Calculated properties

GaSi23 [Pm-3n] was studied in r2SCAN meta-GGA, where its electronic density of states at the Fermi level N(E_F) equals 0.18 per eV per atom.

CoMgLaGe2 [I-4m2, #119] was studied in r2SCAN meta-GGA, where its electronic density of states at the Fermi level N(E_F) equals 0.36 per eV per atom.

MgPd2Au5 [Pbam] was studied in r2SCAN meta-GGA, where its electronic density of states at the Fermi level N(E_F) equals 0.22 per eV per atom.

Fe2HoGe2 [I4/mmm, #139] was studied in r2SCAN meta-GGA, where its electronic density of states at the Fermi level N(E_F) equals 0.31 per eV per atom.

RuNiSc [Imma, #74] was studied in r2SCAN meta-GGA, where its electronic density of states at the Fermi level N(E_F) equals 0.81 per eV per atom.

FeCoAl2 [I4/mmm] was studied in r2SCAN meta-GGA, where its electronic density of states at the Fermi level N(E_F) equals 0.22 per eV per atom.

Within r2SCAN meta-GGA, InZn11Pd [C2/m, #12] is found to have an electronic density of states at the Fermi level N(E_F) of 0.29 per eV per atom.

SnPt4Ba2As3 [P-4m2, #115] was studied in r2SCAN meta-GGA, where its electronic density of states at the Fermi level N(E_F) equals 0.57 per eV per atom.

Cu7As [Fm-3m, #225] was studied in r2SCAN meta-GGA, where its electronic density of states at the Fermi level N(E_F) equals 0.27 per eV per atom.

Sn3PdLa [Cmmm, #65] was studied in r2SCAN meta-GGA, where its electronic density of states at the Fermi level N(E_F) equals 0.28 per eV per atom.

Sc2Se [P63/mmc] was studied in r2SCAN meta-GGA, where its electronic density of states at the Fermi level N(E_F) equals 0.72 per eV per atom.

Within r2SCAN meta-GGA, MgSc5S6 [C2/m] is found to have an electronic density of states at the Fermi level N(E_F) of 0.38 per eV per atom.

Within r2SCAN meta-GGA, ThEuGe2O7 [C2, #5] is found to have an electronic density of states at the Fermi level N(E_F) of 0.13 per eV per atom.

Au2Ta4CN [P-3m1, #164] was studied in r2SCAN meta-GGA, where its electronic density of states at the Fermi level N(E_F) equals 0.43 per eV per atom.

Within r2SCAN meta-GGA, Ti5Sb3N [P63/mcm] is found to have an electronic density of states at the Fermi level N(E_F) of 0.69 per eV per atom.

GaCr6As [R-3, #148] was studied in r2SCAN meta-GGA, where its electronic density of states at the Fermi level N(E_F) equals 0.21 per eV per atom.

AlInV4 [P4/mmm, #123] was studied in r2SCAN meta-GGA, where its electronic density of states at the Fermi level N(E_F) equals 1.10 per eV per atom.

ZnIrYLa [F-43m, #216] was studied in r2SCAN meta-GGA, where its electronic density of states at the Fermi level N(E_F) equals 0.49 per eV per atom.

Within r2SCAN meta-GGA, Ga3Ni12W [P4/mmm, #123] is found to have an electronic density of states at the Fermi level N(E_F) of 0.35 per eV per atom.

AlCuNi [P6_3/mmc, #194] was studied in r2SCAN meta-GGA, where its electronic density of states at the Fermi level N(E_F) equals 0.40 per eV per atom.

Within r2SCAN meta-GGA, Ir2Ti [C2/m, #12] is found to have an electronic density of states at the Fermi level N(E_F) of 0.46 per eV per atom.

Within r2SCAN meta-GGA, CrW4 [I4/m, #87] is found to have an electronic density of states at the Fermi level N(E_F) of 0.46 per eV per atom.

Within r2SCAN meta-GGA, ZnCoSr [Imma, #74] is found to have an electronic density of states at the Fermi level N(E_F) of 0.38 per eV per atom.

Pd4TiZrHfAs4 [Pm, #6] was studied in r2SCAN meta-GGA, where its electronic density of states at the Fermi level N(E_F) equals 0.13 per eV per atom.

AlYLa [P-6m2, #187] was studied in r2SCAN meta-GGA, where its electronic density of states at the Fermi level N(E_F) equals 0.95 per eV per atom.

Within r2SCAN+rVV10, Ca6YSe8 [Fm-3m] is found to have an electronic density of states at the Fermi level N(E_F) of 0.48 per eV per atom.

Al4GaRu5 [P4/mmm, #123] was studied in r2SCAN meta-GGA, where its electronic density of states at the Fermi level N(E_F) equals 0.78 per eV per atom.

GaNi3Y4 [Pmm2, #25] was studied in r2SCAN meta-GGA, where its electronic density of states at the Fermi level N(E_F) equals 0.62 per eV per atom.

Within r2SCAN meta-GGA, Ba3PtIn [C2/m] is found to have an electronic density of states at the Fermi level N(E_F) of 0.69 per eV per atom.

OsCoKP2 [I-4m2, #119] was studied in r2SCAN meta-GGA, where its electronic density of states at the Fermi level N(E_F) equals 0.33 per eV per atom.

Within r2SCAN meta-GGA, Rh6SrP4 [P-6m2, #187] is found to have an electronic density of states at the Fermi level N(E_F) of 0.49 per eV per atom.

Within r2SCAN meta-GGA, Al5ZnV6 [Immm, #71] is found to have an electronic density of states at the Fermi level N(E_F) of 0.26 per eV per atom.